First-principles data

compound	system	theory	remark	result
solid Er(iPr-guan)3	molecular crystal, space group P-1, 2 formula units per primitive cell	rev-vdW-DF2	this method missed its lab check on differences between like compounds; this functional's sublimation energies depend on the pseudopotentials	sublimation energy at 0 K without ZPE 150.8 kJ/mol; subl. enthalpy (298 K, ΔE_static − 2RT approximation) 145.9 kJ/mol; E(unrelaxed isolated molecule) − E(crystal per molecule) 160.5 kJ/mol; monomer relaxation energy E(optimized) − E(crystal geometry) -9.6 kJ/mol
sublimation 1/2 Mg2(thd)2(dmamp)2(s) → MgC17H33NO3(g)	molecular crystal, space group P-1, 1 formula unit per primitive cell	r2SCAN-D4//rev-vdW-DF2	the same calculation in rev-vdW-DF2 missed its lab check on differences between like compounds	sublimation energy at 0 K without ZPE 201.6 kJ/mol; subl. enthalpy (298 K, ΔE_static − 2RT approximation) 196.6 kJ/mol
solid Ba(C5Me5)2(thf)2	molecular crystal, space group C2/c, 4 formula units per primitive cell	r2SCAN+rVV10//rev-vdW-DF2	the same calculation in rev-vdW-DF2 missed its lab check on differences between like compounds	sublimation energy at 0 K without ZPE 197.0 kJ/mol; subl. enthalpy (298 K, ΔE_static − 2RT approximation) 192.0 kJ/mol
solid Zr(C9H18N2O)2 (C9H18N2O has SMILES CC1(C)C[N-]CCOCC[N-]C1)	molecular crystal, space group P21/c, 4 formula units per primitive cell	rev-vdW-DF2	this method missed its lab check on differences between like compounds; this functional's sublimation energies depend on the pseudopotentials	sublimation energy at 0 K without ZPE 143.1 kJ/mol; subl. enthalpy (298 K, ΔE_static − 2RT approximation) 138.2 kJ/mol; E(unrelaxed isolated molecule) − E(crystal per molecule) 148.1 kJ/mol; monomer relaxation energy E(optimized) − E(crystal geometry) -5.0 kJ/mol